| compound | symmetry | theory | largest magnetic moment from the spin density integrated over an atomic sphere [μB] |
|---|---|---|---|
| FeRhAs | P21/m | r2SCAN | 2.62 |
| Tl3Cu2F7 | I4/mmm, tetragonal | r2SCAN+U | 0.79 |
| Ti2PdPt | P4/mmm | r2SCAN | 0.64 |
| Y8Zn2S | C2/m, monoclinic | r2SCAN | 0.20 |